Computed values

Within LDA (VWN), B2 MgEr is found to have a density of states within about 0.2 eV of the Fermi energy of 5.957 states/eV per atom, a Fermi velocity averaged over the Fermi surface of 0.600 10⁵ m/s, a spin polarisation near the Fermi level of -85.09 % and a largest atomic spin magnetic moment of 2.348 μB.
ordered EuSe0.5Te0.5 (No. 166) was studied in DFT (PBEsol) (remark: doubtful), where its density of states within about 0.2 eV of the Fermi energy equals 0.614 states/eV per atom and its spin polarisation near the Fermi level equals 85.33 %.
BiVS4 (P-6m2) (+2.4% uniaxial strain along [11-20], other dimensions held) was studied in PBE+D3(BJ), where its density of states within about 0.2 eV of the Fermi energy equals 0.687 states/eV per atom, its spin polarisation near the Fermi level equals -10.32 %, its largest atomic spin magnetic moment equals 0.941 μB, its strain energy E_s equals 3.368 meV atom⁻¹ and its longitudinal stress in uniaxial tension (+) or compression (−) equals 2.274 GPa.
cubic LuH2 (-3% biaxial strain in the (001) plane) was studied in DFT (PBEsol), where its density of states within about 0.2 eV of the Fermi energy equals 0.190 states/eV per atom, its Fermi velocity averaged over the Fermi surface equals 7.235 10⁵ m/s, its strain energy E_s equals 9.426 meV atom⁻¹ and its mean biaxial stress (tension positive) equals -4.921 GPa.
Within DFT-LDA, Ag2Cu2PF (No. 99) (at 5 GPa) is found to have a density of states within about 0.2 eV of the Fermi energy of 0.221 states/eV per atom.
Within optB88-vdW, Ni6GaSi (No. 123) (+2% uniaxial strain along [110], other dimensions held) is found to have a density of states within about 0.2 eV of the Fermi energy of 0.933 states/eV per atom.
Within r²SCAN+rVV10, InAl2 (No. 139) is found to have a density of states within about 0.2 eV of the Fermi energy of 0.416 states/eV per atom.
Within DFT (PBE), AgCuCoIn (No. 216) (at 10 GPa) is found to have a density of states within about 0.2 eV of the Fermi energy of 0.590 states/eV per atom, a Fermi velocity averaged over the Fermi surface of 4.770 10⁵ m/s, a spin polarisation near the Fermi level of -14.98 % and a largest atomic spin magnetic moment of 0.497 μB.
B2 TaW was studied in DFT (PBE), where its density of states within about 0.2 eV of the Fermi energy equals 0.731 states/eV per atom, its Fermi velocity averaged over the Fermi surface equals 6.771 10⁵ m/s and its energy relative to the Amm2 phase equals -27.12 meV atom⁻¹.
CuAl2-type Ta2Ni (I4/mcm) was studied in revPBE, where its density of states within about 0.2 eV of the Fermi energy equals 0.975 states/eV per atom.
Within DFT (PBEsol), AgO2 (P42/mnm) is found to have a density of states within about 0.2 eV of the Fermi energy of 0.366 states/eV per atom.
Zr4CoAu (No. 97) was studied in PW91, where its density of states within about 0.2 eV of the Fermi energy equals 1.300 states/eV per atom.